Crystal	Space group	Functional	Remark	BaTa₂O₆–SrTa₂O₆ mixing energy (Pbam endmembers as reference) [meV/atom]
ordered Ba₀.₅Sr₀.₅Ta₂O₆	No. 10	optB88-vdW	doubtful: it includes the strain energy of another functional's geometry	3.370